{"formula": "Hf3Zr2N4", "sg": "C2/m", "xc": "HSE06 hybrid DFT", "formation energy from the elements [eV per atom]": -1.6}
{"formula": "Mn2RuC6N6", "sg": "P-31m", "case": "neutral Mn-site vacancy, relative to the pure elements, supercell of 30 atoms", "xc": "HSE06 hybrid DFT", "formation energy [eV]": 4.9}
{"formula": "Rh8Cu(110) surface", "sg": "I4/mmm", "case": "11.3 Å thick layer", "xc": "DFT (PBEsol)", "vacuum work function [eV]": 5.2}
{"formula": "SrCaAuSi3", "sg": "Fmmm", "case": "neutral Ca antisite on the Sr site, relative to the pure elements, supercell of 24 atoms", "xc": "MS-B86bl", "remark": "doubtful: it includes the strain energy of another functional's geometry", "formation energy [eV]": 0.0}
{"formula": "Ta3MoN2", "sg": "P3m1", "case": "C-on-N substitution (next to 6 Ta), 1/8 substitution", "xc": "HSEsol", "density of electronic states g(E) within roughly 0.4 eV on either side of the Fermi level [states/eV per atom]": 0.390}
{"formula": "Y8C4Bi", "sg": "C2/m", "case": "neutral Y vacancy (site 4 of 4), 26-atom cell", "xc": "DFT-LDA", "density of electronic states g(E) within roughly 0.4 eV on either side of the Fermi level [states/eV per atom]": 0.664}
{"formula": "Na2AgSbBr6", "sg": "R3", "case": "neutral Ag antisite on the Na site (site 2 of 2), 40 atoms per supercell", "xc": "r2SCAN meta-GGA", "average nearest-neighbor outward relaxation at the defect site [angstrom]": -0.068, "largest atomic shift in the host crystal [angstrom]": 0.109}
{"formula": "La4As2TeS", "sg": "Imma", "xc": "HSE06 hybrid DFT", "remark": "doubtful: it includes the strain energy of another functional's geometry", "formation energy from the elements [eV per atom]": -2.0}
{"formula": "PdNiSb", "sg": "F-43m", "xc": "r2SCAN meta-GGA", "lattice parameter a [angstrom]": 5.896, "theoretical density [g/cc]": 9.298, "mean NN distance [angstrom]": 2.553, "closest atom–atom distance [angstrom]": 2.553}
{"formula": "Sc6TeSe", "sg": "Amm2", "xc": "r2SCAN meta-GGA", "transverse acoustic velocity vT in polycrystalline form [km/s]": 3.029, "Debye temperature from elastic constants [K]": 355.2}
{"formula": "Ag2N2C2SO", "sg": "Pm", "xc": "rev-vdW-DF2", "compression modulus [GPa]": 15}
{"formula": "MgHfAs2(11-20) surface", "sg": "R3m", "case": "3.8 Å thick layer", "xc": "HSE06 hybrid DFT", "conduction band minimum below the vacuum level [eV]": 4.2}